When Nb4N5 on Ge(111) is calculated with DFT-r2SCAN, the interfacial energy γ is 1.69 J m-2. We ran DFT-r2SCAN on PdSn on top of CdS (000-1) and found that its interfacial energy γ is 0.90 J m-2. When EuSi2 on top of Si (001), with Bi segregation is calculated with DFT-r2SCAN, the interfacial energy γ is 1.21 J m-2. We ran DFT-r2SCAN on Sc3Si5 on CdTe(001) and found that its interfacial energy γ is -0.29 J m-2. When Hf5Si3 on Si(001), with segregated B is calculated with DFT-r2SCAN, the interfacial energy γ is 0.92 J m-2. When Hf3Rh5 on top of Ge (001) is calculated with DFT-r2SCAN, the interfacial energy γ is 0.70 J m-2. We ran DFT-r2SCAN on NiSi on top of Si (110), with Sc segregation and found that its interfacial energy γ is 0.74 J m-2. We ran DFT-r2SCAN on V3Ir on top of InAs (110) and found that its interfacial energy γ is 1.18 J m-2.